Al₇ScN₈ (Cm, No. 8), vanadium incorporated on the Sc sublattice, ordered phase of the alloy by DFT-r2SCAN -> Bader charge of the V atom (defect charge +2) 2.03 e, Bader charge of the V atom (defect charge +1) 1.89 e, Bader charge of the V atom (defect charge 0) 1.67 e, Bader charge of the V atom (defect charge -1) 1.36 e